{"compound": "freestanding (100)-oriented tetragonal ZrO2 (P42/nmc) thin film with a thickness of 8 cation layers", "system": "indexed to lattice parameters 3.6, 3.6 and 5.2 Å, peroxo groups on both faces, from 1 added O per 37 Å² cell on each", "method": "r2SCAN on r2SCAN+rVV10 geometries", "remark": "not checked against measurements; it may have no barrier to the lower form; only metastable", "surface energy per unit area (mean of both faces, relative to the crystal and free O2 at 0 K) [J/m^2]": 1.65, "total energy referenced to the bulk monoclinic (P21/c) crystal and isolated O2 molecules at T = 0 K [meV per cation]": 559.9, "vacuum-level difference ΔE_vac between the two sides (absolute value) [eV]": 0.00}
{"compound": "a-HfO2 with a surface OH coverage of 6.7 per nm²", "system": "reaction O-H* + Ru(EtCp)(dmpd) → O-Ru(dmpd)* + EtCpH (Ru(EtCp)(dmpd) = (2,4-dimethylpentadienyl)(ethylcyclopentadienyl)ruthenium), A = 1.19 nm² per cell", "method": "r2SCAN+rVV10", "remark": "not checked against measurements; one patch of a glass that a learned potential made", "reaction energy to the adsorbed products, relative to the separated reactants [eV]": -0.12, "reaction energy from the separated reactants to the separated products [eV]": 0.69, "product desorption energy [eV]": 0.80}
{"compound": "Si(100)-(2×1) passivated with one H per dimer atom (two per dimer)", "system": "etch step (*Si)2(*SiH)SiH + HF(g) + H2O(g) → (*Si)2(*SiH)SiF + H2(g) + H2O(g) (HF replacing H, with H2O as the proton's relay), surface area of 1.18 nm² per cell", "method": "rev-vdW-DF2//r2SCAN+rVV10", "remark": "not checked against measurements", "co-adsorption energy of both molecules before reaction (negative if bound) [eV]": -0.66, "reaction energy from the separated reactants to the separated products [eV]": -0.98, "ΔE from separated reactants to adsorbed products, prior to desorption [eV]": -1.34, "energy change on desorption of both gaseous products [eV]": 0.36}
{"compound": "inward diffusion of H at the Si-terminated CoSi2(111) surface", "system": "the most weakly bound atom of an adsorbed layer of 10.1 H atoms/nm² (5 per cell), with the others left on the surface, from its most stable site up to 2.58 Å deep to that 2.58 to 5.16 Å deep", "method": "BEEF-vdW on rescaled rev-vdW-DF2 geometries", "remark": "not checked against measurements; the thin clean slab is slightly more stable with its upper planes slid", "overall classical barrier height (ZPE excluded) [eV]": 0.19}